Computed values

Task: estimate the r2SCAN+rVV10//rev-vdW-DF2 result for the reaction Ru(PhEt)(chd)* → Ru(cyclo[C(CHCH3)CHCHCHCHCH])(chd)* + H* on Ru(0001) precovered with 0.6 PhEt per nm² (1.59 nm² cell, PhEt: ethylbenzene, chd: 1,3-cyclohexadiene) (remark: the same calculation in rev-vdW-DF2 missed its lab check on clean surfaces' barriers).
Answer: barrier height from the adsorbed reactant to the transition state 0.32 eV and transition-state energy relative to that on the clean surface, both referenced to the gas phase 0.35 eV

Q: What does RPBE//rev-vdW-DF2 give for the splitting of the cyclic adsorbate CH(O)CHCHCHCHCH into adsorbed C6H6 and one oxygen adatom on the (111) face of molybdenum?
A: The barrier height from the adsorbed reactant to the transition state is 0.42 eV.